Computed values

HSE06+D3(BJ) gives a Li_Sn center (site 1 of 7) in CdSn7O8 [#99] (sublattice concentration 1/14) a DOS near E_F (about ±0.4 eV) of 0.110 states/eV per atom.